{"formula": "In₅GaAs₂P₂Sb₂", "sg": "C2", "xc": "WC", "remark": "doubtful: it includes the strain energy of another functional's geometry", "mixing energy relative to In₅GaP₄Sb₂ and In₅GaAs₄Sb₂ in the C222 structure [meV/atom]": 0.063}